Task: estimate the r²SCAN result for RhOF (P2₁/c, monoclinic).
Answer: magnetic moment 0.00 μB per atom

Task: estimate the r²SCAN result for Ir₄Ge₃ (I4̄3d, cubic).
Answer: magnetic moment 0.00 μB per atom

Task: estimate the GGA-PBEsol result for NaSrNbVO₆ (Fdd2, orthorhombic).
Answer: magnetic moment 0.00 μB per atom

Q: What does r2SCAN+rVV10 give for CuInAlTe₄ (P2₁, monoclinic)?
A: The magnetic moment is 0.00 μB per atom.

Q: What does r2SCAN+rVV10 give for NdMnAsTe (Pmmn, orthorhombic) (remark: 4f moments left out)?
A: The magnetic moment is 0.00 μB per atom.

Q: What does r2SCAN+rVV10 give for PdTe4 (P1)?
A: The magnetic moment is 0.00 μB per atom.

Task: estimate the r²SCAN result for Tl₂Ge₂S₅ (C2/c, monoclinic).
Answer: magnetic moment 0.00 μB per atom

Task: estimate the r2SCAN+U result for LaBiFe₄O₉ (Pmc2₁, orthorhombic).
Answer: magnetic moment 0.00 μB per atom

Task: estimate the r2SCAN+rVV10 result for PAt₃O₄ (P4/nmm, tetragonal).
Answer: magnetic moment 0.00 μB per atom

Q: What does r2SCAN+rVV10 give for Sn₃O₅Te (Pmn2₁, orthorhombic)?
A: The magnetic moment is 0.00 μB per atom.

Task: estimate the r²SCAN result for La₂CrO₆ (P1̄, triclinic).
Answer: magnetic moment 0.00 μB per atom

Q: What does r2SCAN+rVV10 give for Mn₃InGaAs₄ (P4̄2m, tetragonal)?
A: The magnetic moment is 0.54 μB per atom.

Q: What does r²SCAN give for MnFe (Cmmm)?
A: The magnetic moment is 0.00 μB per atom.

Q: What does r²SCAN give for Ca₅Fe₂N₆ (C2/c, monoclinic)?
A: The magnetic moment is 0.00 μB per atom.

Task: estimate the r²SCAN result for GaRhF6 (C2/m).
Answer: magnetic moment 0.00 μB per atom

Q: What does r²SCAN give for AgPdNbO₄ (P2₁/m, monoclinic)?
A: The magnetic moment is 0.00 μB per atom.

Task: estimate the r2SCAN+rVV10 result for Y₄O₅ (I2₁2₁2₁, orthorhombic).
Answer: magnetic moment 0.00 μB per atom

Task: estimate the r²SCAN result for BaCa2O3 (Pmma).
Answer: magnetic moment 0.00 μB per atom

Task: estimate the r²SCAN result for Th3Mo2N7 (Pm).
Answer: magnetic moment 0.00 μB per atom

Task: estimate the r2SCAN+rVV10 result for CrZn₃P₄ (P2₁/c, monoclinic).
Answer: magnetic moment 0.00 μB per atom

Task: estimate the r2SCAN+rVV10 result for BaTa₂Se₄ (Pmm2, orthorhombic).
Answer: magnetic moment 0.00 μB per atom

Task: estimate the r²SCAN result for InWO (R3̄m, rhombohedral).
Answer: magnetic moment 0.00 μB per atom

Q: What does r²SCAN give for RbNbO₃ (R3̄, rhombohedral)?
A: The magnetic moment is 0.00 μB per atom.

Task: estimate the r²SCAN result for InGeSi (C2/m, monoclinic).
Answer: magnetic moment 0.00 μB per atom